Simulation summary

crystal & method & remark & result \\
\hline
gaseous IrF5 & r²SCAN-D4//ωB97X-D3(BJ) & a ground state's spin is unsure; strong spin-orbit coupling is left out & energy of the quintet relative to the triplet -8.6 kJ/mol \\
gaseous TaH & ωB97M-V//PBE0-D3(BJ) & spin-orbit coupling is treated only roughly; a ground state's spin is unsure & energy of the quintet relative to the triplet 14.5 kJ/mol; ΔE(BS singlet − triplet) 32.5 kJ/mol \\